Computed values

Within DFT-PBEsol, Ni2CuSn4 [R-3m, rhombohedral] (remark: without LO-TO splitting) is found to have a highest phonon wavenumber at q = 0 (without LO–TO splitting) of 231 cm^-1.
Pt5Cu7 [C2/m, monoclinic] was studied in PET-OMat-S (machine-learned potential) (remark: without LO-TO splitting), where its highest phonon wavenumber at q = 0 (without LO–TO splitting) equals 220 cm^-1.
Within DFT-PBEsol, SnGeSeTe [R3m, rhombohedral] (remark: without LO-TO splitting) is found to have a highest phonon wavenumber at q = 0 (without LO–TO splitting) of 164 cm^-1.
Within EAM (force field), MgPd2Ag6 [C2/m] (remark: without LO-TO splitting) is found to have a highest phonon wavenumber at q = 0 (without LO–TO splitting) of 306 cm^-1.
Ca2PdAl3 [P63/mmc, hexagonal] was studied in PET-OMAD-S (machine-learned potential) (remark: without LO-TO splitting), where its highest phonon wavenumber at q = 0 (without LO–TO splitting) equals 345 cm^-1.
Within DFT-PBEsol, VFe4Pt5 [P4/mmm, tetragonal] (remark: without LO-TO splitting) is found to have a highest phonon wavenumber at q = 0 (without LO–TO splitting) of 292 cm^-1.
Rh2Au3Zn4 [P-3m1, trigonal] was studied in DFT-PBEsol (remark: without LO-TO splitting), where its highest phonon wavenumber at q = 0 (without LO–TO splitting) equals 210 cm^-1.
Mn2Fe3Ni2 [C2/m, monoclinic] was studied in MEAM (force field) (remark: not the ground state; without LO-TO splitting), where its highest phonon wavenumber at q = 0 (without LO–TO splitting) equals 257 cm^-1.
Cu2CdSiS2Te2 [Fmm2, orthorhombic] was studied in DFT-PBEsol (remark: without LO-TO splitting), where its highest phonon wavenumber at q = 0 (without LO–TO splitting) equals 426 cm^-1.
Within MACE-MPA-0 (machine-learned potential), Zr3W3N4 [C2, monoclinic] (remark: without LO-TO splitting) is found to have a highest phonon wavenumber at q = 0 (without LO–TO splitting) of 471 cm^-1.
Within PET-OMat-S (machine-learned potential), CoCu [R-3m, rhombohedral] (remark: without LO-TO splitting) is found to have a highest phonon wavenumber at q = 0 (without LO–TO splitting) of 294 cm^-1.
Hf2TiGa2 [P4/mbm, tetragonal] was studied in PET-OMat-S (machine-learned potential) (remark: without LO-TO splitting), where its highest phonon wavenumber at q = 0 (without LO–TO splitting) equals 248 cm^-1.
Ca3Zn2Ge4 [C2/m, monoclinic] was studied in PET-OMAD-S (machine-learned potential) (remark: without LO-TO splitting), where its highest phonon wavenumber at q = 0 (without LO–TO splitting) equals 238 cm^-1.
CaSc4Ni5 [P4/mmm] was studied in MACE-MPA-0 (machine-learned potential) (remark: without LO-TO splitting), where its highest phonon wavenumber at q = 0 (without LO–TO splitting) equals 230 cm^-1.
Within DFT-PBEsol, Y2ScIn2 [P4/mbm, tetragonal] (remark: without LO-TO splitting) is found to have a highest phonon wavenumber at q = 0 (without LO–TO splitting) of 186 cm^-1.
Within MACE-MPA-0+D3(BJ) (machine-learned potential), HRhS2 [Pmn21, orthorhombic] (remark: without LO-TO splitting) is found to have a highest phonon wavenumber at q = 0 (without LO–TO splitting) of 2451 cm^-1.